Calculations on Mo4O11 [P1] with r2SCAN+U yield an electron effective mass for density of states calculations of 2.7 m_0, a 300 K effective density of conduction-band states N_C of 1.1e+20 per cm³, an energy separation to the next conduction band of the same spin of 0.20 eV, a hole effective mass m_h* of 1.4 m_0, a hole density-of-states effective mass of 3.0 m_0 and a valence-band effective DOS at 300 K of 1.3e+20 per cm³.

With r2SCAN+rVV10, we obtain for KRbSSe2V [C2/m, #12] an electron effective mass for density of states calculations of 2.3 m_0, a 300 K effective density of conduction-band states N_C of 8.7e+19 per cm³, a ΔE to next CB of 0.48 eV, a hole effective mass m_h* of 4.1 m_0, a hole density-of-states effective mass of 8.7 m_0 and a valence-band effective DOS at 300 K of 6.5e+20 per cm³.

With r2SCAN meta-GGA, we obtain for AsCoRh [F-43m, #216] a calculated VBM–CBM gap of 0.0 eV.

With r2SCAN meta-GGA, we obtain for Au2Ge3Sr2 [Cmcm, #63] an ε″ (interband, 3 eV) of 14 and an ε″ (interband, 5 eV) of 6.1.

Calculations on GeSSe2Y4 [P2/m, #10] with HSE06 hybrid DFT yield a calculated VBM–CBM gap of 0.0 eV.

With r2SCAN+rVV10, we obtain for K2NaAgCl4 [Imma] a conduction-band effective mass of 0.43 m_0.

With r2SCAN meta-GGA, we obtain for Fe4Co8AlSi3 [R-3m] a Fe 3d electron count per atom (filled states) of 6.6, an occupied Fe 3d band centre relative to E_F of -3.83 eV, a Co 3d electron count per atom (filled states) of 7.9, an occupied Co 3d band centre relative to E_F of -2.78 eV, an Al 3p electron count per atom (filled states) of 2.7 and an occupied Al 3p band centre relative to E_F of -4.23 eV.

With r2SCAN meta-GGA, we obtain for Ru4ZnZr3 [R-3m, #166] a density of states at the Fermi level of 0.38 per eV per atom.

Calculations on Al3Ba3Zn8 [Immm, #71] with r2SCAN meta-GGA yield an intraband plasma frequency of 3.58 eV, an rms Fermi velocity ⟨v_F²⟩^(1/2) of 4.92 ×10⁵ m/s, a product of electrical resistivity ρ and carrier mean free path λ of 19.8 ×10⁻¹⁶ Ω m², an ω_p,min of 2.71 eV, a largest principal plasma frequency of 4.48 eV and an electrical resistivity times electron mean free path (ρ·λ) for transport along the best axis of 13.0 ×10⁻¹⁶ Ω m².

Calculations on CaCoGe2 [Cmcm, #63] with r2SCAN meta-GGA yield a Bader partial charge averaged over Ca sites of 1.35 e, a Bader partial charge averaged over Co sites of -0.49 e and a Bader partial charge averaged over Ge sites of -0.43 e.

Calculations on AsBiGaO6 [P-31c, #163] with r2SCAN meta-GGA yield a ΔH_f of -1.4 eV per atom.

Calculations on MgAu6Ge2 [C2/m] with r2SCAN meta-GGA yield a spectral width of the hyperbolic regime of 0.00 eV and an average interband contribution to Im(ε) in the 800–2500 nm range of 48.